* trigonal yttrium oxyfluoride, C(i) defect: DFT-HSE06 (remark: this charge state isn't settled) distance from the C atom to its nearest neighbour, O (charge -1) 1.36 Å, distance from the C atom to its nearest neighbour, O (charge -2) 1.46 Å, distance from the C atom to its nearest neighbour, Y (charge -4) 2.17 Å